Within r2SCAN+rVV10 with HSE06 band edges, Fd-3m Ca2Ta2O7(110) on Fd-3m Ca2Nb2O7(110) is found to have a valence band discontinuity ΔE_v (positive if higher in Ca2Ta2O7) of -0.0396 eV and a conduction band discontinuity ΔE_c (positive if higher in Ca2Ta2O7) of 0.745 eV.

Within r2SCAN+rVV10 with HSE06 band edges, tetragonal AlInAs2(001) [zincblende (100)] on cubic ZnS(100) is found to have a valence band discontinuity ΔE_v (positive if higher in AlInAs2) of 0.953 eV and a conduction band discontinuity ΔE_c (positive if higher in AlInAs2) of -1.05 eV.

Within r2SCAN+rVV10 with HSE06 band edges, Pnma YF3(010) on I4/mmm Ba3In2O6(001) is found to have a valence band discontinuity ΔE_v (positive if higher in YF3) of -5.69 eV and a conduction band discontinuity ΔE_c (positive if higher in YF3) of 2.51 eV.

F-43m GaAs(110) on Fm-3m HfO2(110) was studied in r2SCAN+rVV10 with HSE06 band edges, where its valence band discontinuity ΔE_v (positive if higher in GaAs) equals 3.17 eV and its conduction band discontinuity ΔE_c (positive if higher in GaAs) equals -0.960 eV. In experiments on the interface of GaAs with HfO2, the valence band offset is 2 eV (GaAs's edge is the higher). In experiments on the interface of HfO2 with GaAs, the conduction band offset is 1.9 eV (in size).